Calculated properties

Compound  Space group  System  Functional  Remark  Result
Cs2As3  Fmmm  lead replacing arsenic (Pb_As) (site 2 of 2), 1 out of 18  r²SCAN  -  net spin moment of the cell 1 μB; largest spin moment on one atom 0.135 μB
rhombohedral lanthanum gallate  -  neodymium replacing lanthanum (Nd_La), 25% Nd-doped  mTASK  -  net spin moment of the cell 3 μB; largest spin moment on one atom 2.837 μB
In7GaTe3Se5  P3m1  neutral vacant indium site (Va_In) (site 1 of 7), 48-atom supercell  r2SCAN+D3(BJ)  doubtful  net spin moment of the cell 0.367 μB; largest spin moment on one atom 0.041 μB
In6AlP7  Cm  neutral P vacancy (site 4 of 4), 28-atom cell  PBEsol  doubtful: the moment doesn't fit the electron count, so bands are partly filled on this k-mesh  net spin moment of the cell 0.853 μB; largest spin moment on one atom 0.061 μB
β′-MoO3  P21/c  Hf substituting for Mo (site 2 of 2), 1 in 8  r²SCAN  -  net spin moment of the cell 2 μB; largest spin moment on one atom 0.744 μB
Al2TeSe4  I4/m  chlorine replacing selenium (Cl_Se), 1 out of 16  PBEsol  -  net spin moment of the cell 0.999 μB; largest spin moment on one atom 0.324 μB
galena (lead sulphide)  Fm-3m  iridium replacing lead (Ir_Pb), 1 out of 16  r²SCAN  doubtful  net spin moment of the cell 0.997 μB
Zn2AlNO2  Cmc21  copper replacing zinc (Cu_Zn), 1 out of 12  SOGGA  -  net spin moment of the cell 0.999 μB; largest spin moment on one atom 0.522 μB